CuIn$_2$PS$_2$ (I$\bar{4}$m2) was studied in DD-r²SCANH with spin-orbit coupling, where its excess of the smallest direct bandgap over the fundamental bandgap at the DD-r2SCANH level equals 0.00 eV.